{"compound": "monoclinic BeZnSi2As4", "space_group": "Pc, No. 7", "method": "r2SCAN meta-GGA", "enthalpy of formation [eV atom⁻¹]": -0.27}
{"compound": "cubic Sr2TiGeO6", "space_group": "Fm-3m, No. 225", "method": "r2SCAN meta-GGA", "enthalpy of formation [eV atom⁻¹]": -2.98}
{"compound": "orthorhombic BaIrSb2", "space_group": "Cmcm, No. 63", "method": "r2SCAN meta-GGA", "enthalpy of formation [eV atom⁻¹]": -0.79}
{"compound": "orthorhombic ScH2Br", "space_group": "Pca2_1, No. 29", "method": "r2SCAN meta-GGA", "enthalpy of formation [eV atom⁻¹]": -1.02}
{"compound": "monoclinic Ir10Au22Be15", "space_group": "Pm, No. 6", "method": "r2SCAN meta-GGA", "enthalpy of formation [eV atom⁻¹]": -0.29}
{"compound": "rhombohedral NiCu2Sn3", "space_group": "R-3c, No. 167", "method": "r2SCAN meta-GGA", "enthalpy of formation [eV atom⁻¹]": -0.07}
{"compound": "triclinic KTaSiO5", "space_group": "P-1, No. 2", "system": "spin polarization neglected", "method": "r2SCAN meta-GGA", "enthalpy of formation [eV atom⁻¹]": -2.94}
{"compound": "monoclinic TlTaO4", "space_group": "P2/c, No. 13", "method": "HSE06 hybrid DFT", "enthalpy of formation [eV atom⁻¹]": -1.99}
{"compound": "Ta7Nb2InS2", "space_group": "P4/mmm", "method": "r2SCAN meta-GGA", "enthalpy of formation [eV atom⁻¹]": -0.36}
{"compound": "Ge4V4Re2O25", "space_group": "P-1", "method": "r²SCAN+rVV10", "enthalpy of formation [eV atom⁻¹]": -1.99}
{"compound": "In2Se5", "space_group": "C2", "method": "r²SCAN+rVV10", "enthalpy of formation [eV atom⁻¹]": -0.44}
{"compound": "triclinic Ba6Mn5Cr2O3(PO4)(P2O7)5", "space_group": "P1, No. 1", "method": "r²SCAN+U", "enthalpy of formation [eV atom⁻¹]": -2.74}
{"compound": "rhombohedral CaSn2Bi2", "space_group": "R-3m, No. 166", "method": "r2SCAN meta-GGA", "enthalpy of formation [eV atom⁻¹]": -0.32}
{"compound": "rhombohedral Ti3Al2N2", "space_group": "R-3m, No. 166", "method": "r²SCAN+rVV10", "enthalpy of formation [eV atom⁻¹]": -1.29}
{"compound": "rhombohedral YBiAl2O6", "space_group": "R3, No. 146", "method": "r2SCAN meta-GGA", "enthalpy of formation [eV atom⁻¹]": -2.92}
{"compound": "monoclinic Be2PN3", "space_group": "Cc, No. 9", "method": "r2SCAN meta-GGA", "enthalpy of formation [eV atom⁻¹]": -1.17}